Within DFT (r2SCAN), SrPdCl6 (space group R-3, #148) is found to have a lowest Γ-point phonon frequency excluding acoustic modes (imaginary reported as negative) of 79.20 cm⁻¹, an average ε_∞ of 4.315 and a mean long-wavelength refractive index of 2.077.